PBEsol gives Cr4FeAl2O (P-3m1) a V/N of 11.1 Å3/atom.